Computed values

HSE06 (relaxed in HSE06) run on F on O's site in amorphous In-Ga-Zn oxide (In:Ga:Zn = 3:1:1), at an O site originally bonded to Ga at 1.87 Å, In at 2.18 Å, In at 2.25 Å, In at 2.30 Å (remark: a learned potential made the glass; not checked against measurements; one site in one model) finished: Fermi level, counted upwards from the conduction band minimum, at which the ion takes two electrons and parts into a neutral O vacancy and a distant ion (charge +1) = 0.76 eV
LAK with a full core hole on r²SCAN geometries run on amorphous In-Ga-Zn oxide (In:Ga:Zn = 2:1:1), O atom (of a hydroxyl; neighbours Ga at 1.94 Å (which has 4 O), Zn at 2.19 Å (5 O), Zn at 2.31 Å (4 O); H at 0.973 Å; 0.97 Å from the defect) at interstitial H (charge +1; as a hydroxyl; nearest metals Zn at 2.4 Å, Ga at 2.5 Å, In at 2.7 Å, Zn at 2.8 Å and Ga at 3.1 Å), 1 eV broadening, energy scale calibrated to ZnO's measured peak (remark: such values missed their lab check; a learned potential made the glass) finished: leading-edge position of the O K-edge XAS at σ_abs = 0.25 Mb = 534.03 eV, E_centroid (O K-edge XAS, 528–548 eV) = 539.04 eV, X-ray energy at which the O K-edge absorption has its only peak = 536.3 eV
r2SCAN meta-GGA run on wurtzite AlN in #186, interstitial Pt, electrically neutral finished: nearest-neighbor Pt–N distance = 1.98 Å, k_stretch(Pt–N) for the nearest N = 19.1 eV/Å², separation of platinum from its 2nd nearest neighbouring nitrogen atom = 2.09 Å, Pt–N stretching force constant for the 2nd nearest N atom = 12.8 eV/Å², nearest-neighbor Pt–Al distance = 2.19 Å, k_stretch(Pt–Al) for the nearest Al = 17.5 eV/Å²
LAK on r²SCAN geometries run on amorphous In-Ga oxide (In:Ga = 3:1), Ga atom (bonded to 4 O; 3.10 Å from the defect) at interstitial H (charge +1; as a hydroxyl; nearest metals Ga at 2.2 Å, In at 2.6 Å, In at 3.0 Å, Ga at 3.1 Å and In at 3.2 Å) (remark: such values missed their lab check; a learned potential made the glass; the sign means little, as η is near 1) finished: ⁷¹Ga quadrupolar coupling constant C_Q = 20.5 MHz
HSE06 hybrid DFT run on ordered Hf₀.₅Zr₀.₅O₂ in #7, complex of a substitutional W impurity at the Hf site and a vacant Zr site, polar orthorhombic phase, Hf and Zr in alternate (001) planes, charge -1, spin 1/2, about C1 symmetry, nucleus: O with 1 Hf at 2.12 Å, 1 Zr at 2.13 Å and 1 O at 2.22 Å, with the most spin (remark: this charge is never the stable one) finished: net p-electron spin within the atom's projector augmented-wave sphere = 0.669 electrons
HSE06 hybrid DFT run on substitutional F on the Se site in a freestanding puckered GeSe monolayer (remark: a lower bound, as the guest's own compounds aren't counted; not checked against measurements) finished: formation energy of the neutral defect under Ge-rich conditions, with μ_F referenced to F₂ gas = -1.57 eV, formation energy of the neutral defect under Se-rich conditions, with μ_F referenced to F₂ gas = -1.21 eV
HSE06 hybrid DFT run on cubic In₂O₃, complex of a substitutional Mg impurity at the In site and a substitutional Mg impurity at the In site, charge -1, spin 1/2, on the In site with 6 O at a mean 2.18 Å and the In site with 6 O at a mean 2.19 Å, about C1 symmetry, nucleus: In with 5 O at 2.11 to 2.20 Å, 2.56 Å from the atom with the most spin (remark: this charge is never the stable one; the isotropic part lacks core polarization) finished: isotropic hyperfine coupling constant a_iso for ¹¹⁵In = -223 MHz, b(¹¹⁵In) (A∥ = a + 2b) = 1.88 MHz
LAK on r²SCAN geometries run on amorphous InGaO_x (In/Ga = 2/1), O atom (bonded to 3 In and 1 Ga; 2.69 Å from the defect) at an O vacancy (charge +2; the missing O was bonded to 2 In and 2 Ga; nearest metals Ga at 2.3 Å, Ga at 2.3 Å, In at 2.4 Å, In at 2.4 Å and In at 3.6 Å) (remark: such values missed their lab check; a learned potential made the glass) finished: ¹⁷O quadrupolar coupling constant C_Q = 2.47 MHz
DD-r²SCAN run on α-Al₂O₃ in #167, complex of a substitutional F impurity at the O site and a vacant O site, net spin moment: 0 μB for charge +3, 1 μB for charge +2, metastable defect configuration for charge +2 (remark: the pair isn't bound at some charges) finished: ε(3+/2+) − Ev = 4.79 eV, Ec − ε(3+/2+) = 5.36 eV
HISS run on zinc-blende GaP, substitutional Ir impurity at the Ga site, net magnetization 1 μB (q = +1), 0 μB (q = 0) (remark: the spin is unsure; a lower electronic state was found; other motions may carry the capture; such barriers missed their lab check, and real ones can be far lower) finished: Eb (Marcus), electron capture, q = +1 = 2.13 eV
r²SCAN+rVV10 run on polar orthorhombic (Pca21) HfO₂ with La on 6.25% of the cation sites and H on 3.12% of the anion sites, σ = 0, Hf₃₀La₂O₆₂H₂ SQS (one configuration), homogeneous P reversal through Pbcm, O anions traversing the metal planes finished: volume per cation site (TS) = 33.08 Å3, theoretical band gap (at the transition state) = 4.73 eV
HSE06 hybrid DFT run on Si2CN4 in Aea2, S on N's site, on the 8b site with 1 C neighbours at a mean 1.21 Å (remark: the host's gap may be too narrow; this method missed its lab check) finished: ε(0/-) − Ev = 3.20 eV, Ec − ε(0/-) = 2.58 eV
LAK on r²SCAN geometries run on amorphous GaZnO_x (Ga/Zn = 1/2), O atom (bonded to 4 Zn; 3.93 Å from the defect) at an O vacancy (charge +2; the missing O was bonded to 1 Ga and 3 Zn; nearest metals Zn at 2.3 Å, Zn at 2.8 Å, Zn at 3.3 Å, Zn at 3.3 Å and Zn at 3.6 Å) (remark: such values missed their lab check; a learned potential made the glass; includes a lasting rearrangement of the glass) finished: ¹⁷O quadrupolar coupling constant C_Q = 3.68 MHz
HSE06 hybrid DFT run on wurtzite GaN in P63mc, Mn on Ga's site next to Sc on Ga's site, charge -1, spin 5/2, about Cs symmetry, nucleus: N with 3 Ga at 1.90 to 1.91 Å and 1 Mn at 2.07 Å, 2.07 Å from the atom with the most spin finished: smallest-magnitude principal value of the ¹⁴N hyperfine tensor = 0.93 MHz, ¹⁴N principal hyperfine coupling constant (middle by magnitude) = 0.95 MHz, largest-magnitude principal component of the nitrogen-14 hyperfine interaction = 1.87 MHz, core spin-polarisation contribution to the ¹⁴N Fermi contact term = -0.25 MHz
PBE0-D3(BJ) on r²SCAN+rVV10 geometries run on Hf₂Si₂O₅N₂ with an amorphous structure, reaction Hf-O + NH3 → Hf-NH2 + H-O of one molecule with one Hf-O bond, one representative bond, d(Hf–O) = 2.03 Å, attacked Hf bound to 5 O + 1 N, leaving O to 1 Si + 2 Hf, angles to the bond at O = 84°, 131° (remark: the same calculation in r2SCAN+rVV10 missed its lab check on reaction energies; a learned potential made the glass; other bonds change too; the search is unsure in glasses with a metal; the attacked bond doesn't fully break) finished: overall reaction energy from the free gas molecule and guest-free glass to the product (negative if downhill) = 1.31 eV
DFT (PBEsol) run on hydroxylated α-cristobalite SiO₂(101) (single silanols, 4.9 OH/nm²), band of the bend of OH bonded to Si (the highest in wavenumber of 4 such; one mode per cell) at the reacting site after the step O-Ru(C5H5)* + HCOOH → O-Ru(O2CH)* + CpH (earlier: RuCp2 binds at O-H and loses Cp as CpH), 1.6 nm² surface cell (remark: such values missed their lab check in r2SCAN+rVV10; the product may have lower forms) finished: harmonic vibrational frequency = 1057 cm^-1